First-principles data

According to r2SCAN meta-GGA, TaCrP [P31m] has a DOS within ~0.4 eV of EF of 0.655 states/eV per atom. According to DFT (PBEsol), PtNi2Cu3 [Cm] has a DOS within ~0.4 eV of EF of 1.166 states/eV per atom. At the HISS level, a neutral Pt-on-Sn antisite in Pt2GeSn [Pmmn] (32-atom cell) shows a DOS within ~0.4 eV of EF of 0.317 states/eV per atom. At the r2SCAN meta-GGA level, Cu2ZnAl2 [P2/c] shows a DOS within ~0.4 eV of EF of 0.221 states/eV per atom.